Mg$_{2}$GeZn$_{2}$O$_{5}$ (#160) (in the Mg$_{2}$CdZn$_{2}$O$_{5}$ lattice) was studied in hybrid DFT (HSE06), where its calculated minimum direct band gap equals 1.823 eV.